Simulation summary

Compound  Case  Method  Remark  Result
amorphous InZnO_x (In/Zn = 2/1)  In atom (with a share of the trapped electrons; neighbours O at 2.12, 2.19, 2.23 and 2.30 Å; nearest metal In at 2.84 Å; 4.78 Å from the defect) at an O vacancy holding one H (charge -1; as H on metal; the missing O was bonded to 4 In; nearest metals In at 2.0 Å, In at 2.2 Å, In at 2.3 Å, In at 2.6 Å and Zn at 3.5 Å)  r²SCAN  such values missed their lab check, which had only other elements; a learned potential made the glass; it may ionize in a larger cell; metals trap two of the electrons, and in HSE06 such forms are almost never as stable as charge +1  C_Q(¹¹⁵In) -208 MHz; η$_Q$ 0.08
amorphous InZnO_x (In/Zn = 1/2)  In atom (bonded to 5 O and 1 H; to 6 O without the defect; 2.37 Å from the defect) at an O vacancy with one H 2.5 Å away (charge -1; as H on metal; the missing O was bonded to 1 In and 3 Zn; the metals nearest to the vacant site are In at 1.6 Å, Zn at 1.8 Å, Zn at 1.8 Å, Zn at 2.1 Å and In at 3.4 Å)  HSE06 on r2SCAN geometries  such values missed their lab check, which had only other elements; a learned potential made the glass; it may ionize in a larger cell; metals trap two of the electrons, and in HSE06 such forms are almost never as stable as charge +1  C_Q(¹¹⁵In) 296 MHz
amorphous In-Ga-Zn-O (In:Ga:Zn = 4:1:1)  In atom (bonded to 5 O; to 4 O without the defect; 3.97 Å from the defect) at an O vacancy with one H 2.5 Å away (charge -1; as H on metal; the missing O was bonded to 4 In; the metals nearest to the vacant site are In at 1.9 Å, In at 2.0 Å, In at 2.0 Å, In at 2.4 Å and In at 3.7 Å)  r²SCAN  such values missed their lab check, which had only other elements; a learned potential made the glass; the structure isn't a minimum in HSE06; it may ionize in a larger cell; metals trap two of the electrons, and in HSE06 such forms are almost never as stable as charge +1; includes a lasting rearrangement of the glass  C_Q(¹¹⁵In) 233 MHz; η$_Q$ 0.88
amorphous InZnO_x (In/Zn = 1/1)  In atom (bonded to 6 O; 3.97 Å from the defect) at an O vacancy holding two H (charge 0; as two H on metals; the missing O was bonded to 3 In; nearest metals In at 1.9 Å, In at 2.3 Å, In at 2.4 Å, Zn at 3.2 Å and Zn at 3.3 Å)  LAK on r2SCAN geometries  such values missed their lab check, which had only other elements; a learned potential made the glass; includes a lasting rearrangement of the glass  C_Q(¹¹⁵In) 108 MHz
amorphous InGaO_x (In/Ga = 2/1)  In atom (bonded to 5 O and 1 H; to 5 O without the defect; 1.88 Å from the defect) at an O vacancy holding two H (charge 0; as two H on metals; the missing O was bonded to 1 In and 2 Ga; nearest metals Ga at 2.0 Å, Ga at 2.1 Å, In at 2.4 Å, In at 2.9 Å and Ga at 3.6 Å)  r²SCAN  such values missed their lab check, which had only other elements; a learned potential made the glass; the sign means little, as η is near 1  C_Q(¹¹⁵In) 195 MHz; η$_Q$ 0.94
amorphous InZnO_x (In/Zn = 5/1)  In atom (bonded to 5 O; 3.88 Å from the defect) at an O vacancy with one H 2.8 Å away (charge -1; as H on metal; the missing O was bonded to 2 In and 1 Zn; the metals nearest to the vacant site are In at 1.8 Å, Zn at 1.9 Å, In at 2.5 Å, Zn at 2.7 Å and In at 3.6 Å)  LAK on r2SCAN geometries  such values missed their lab check, which had only other elements; a learned potential made the glass; it may ionize in a larger cell; metals trap two of the electrons, and in HSE06 such forms are almost never as stable as charge +1  C_Q(¹¹⁵In) 229 MHz
amorphous In2O3  In atom (bonded to 5 O; to 6 O without the defect; 3.10 Å from the defect) at interstitial H (charge -1; as a hydroxyl; nearest metals In at 2.5 Å, In at 2.7 Å, In at 2.8 Å, In at 2.9 Å and In at 2.9 Å)  HSE06 on r2SCAN geometries  such values missed their lab check, which had only other elements; a learned potential made the glass; it may ionize in a larger cell; metals trap two of the electrons, and in HSE06 such forms are almost never as stable as charge +1; includes a lasting rearrangement of the glass  C_Q(¹¹⁵In) 229 MHz
amorphous In-Ga-Zn-O (In:Ga:Zn = 2:1:2)  In atom (bonded to 5 O and 1 H; to 6 O without the defect; 1.96 Å from the defect) at an O vacancy holding two H (charge 0; as two H on metals; the missing O was bonded to 3 In and 1 Zn; nearest metals In at 2.0 Å, Zn at 2.1 Å, In at 2.2 Å, In at 2.3 Å and Zn at 3.6 Å)  HSE06 on r2SCAN geometries  such values missed their lab check, which had only other elements; a learned potential made the glass  C_Q(¹¹⁵In) 214 MHz
amorphous In-Ga-Zn-O (In:Ga:Zn = 2:1:1)  In atom (with a share of the trapped electrons; neighbours O at 2.13, 2.19, 2.20, 2.27 and 2.37 Å; nearest metal In at 2.87 Å; 1.84 Å from the defect) at an O vacancy with one H 2.6 Å away (charge -1; as H on metal; the missing O was bonded to 3 In; the metals nearest to the vacant site are In at 1.7 Å, In at 1.8 Å, In at 2.3 Å, In at 3.1 Å and Ga at 3.4 Å)  r²SCAN  such values missed their lab check, which had only other elements; a learned potential made the glass; it may ionize in a larger cell; metals trap two of the electrons, and in HSE06 such forms are almost never as stable as charge +1  C_Q(¹¹⁵In) -231 MHz; η$_Q$ 0.73
amorphous In-Ga oxide (In:Ga = 1:2)  In atom (bonded to 6 O; to 5 O without the defect; 2.52 Å from the defect) at interstitial H (charge -1; as a hydroxyl; nearest metals In at 2.5 Å, In at 2.5 Å, Ga at 2.5 Å, Ga at 2.6 Å and In at 2.6 Å)  r²SCAN  such values missed their lab check, which had only other elements; a learned potential made the glass; metals trap two of the electrons, and in HSE06 such forms are almost never as stable as charge +1; the sign means little, as η is near 1  C_Q(¹¹⁵In) 174 MHz; η$_Q$ 0.94
amorphous In-Ga-Zn-O (In:Ga:Zn = 3:2:1)  In atom (bonded to 5 O and 1 H; to 6 O without the defect; 2.02 Å from the defect) at an O vacancy holding one H (charge +1; as H on metal; the missing O was bonded to 1 In, 2 Ga and 1 Zn; nearest metals Ga at 1.9 Å, In at 2.4 Å, Zn at 2.5 Å, Ga at 2.6 Å and Ga at 3.5 Å)  LAK on r2SCAN geometries  such values missed their lab check, which had only other elements; a learned potential made the glass  C_Q(¹¹⁵In) 249 MHz
amorphous In-Ga-Zn-O (In:Ga:Zn = 10:1:1)  In atom (neighbours O at 2.08, 2.09 and 2.16 Å; H at 1.73 Å; nearest metal In at 3.35 Å; 1.73 Å from the defect) at an O vacancy holding one H (charge +1; as H on metal; the missing O was bonded to 4 In; nearest metals In at 2.0 Å, In at 2.5 Å, In at 2.6 Å, In at 3.4 Å and In at 4.2 Å)  HSE06 on r2SCAN geometries  such values missed their lab check, which had only other elements; a learned potential made the glass  C_Q(¹¹⁵In) -422 MHz; η$_Q$ 0.66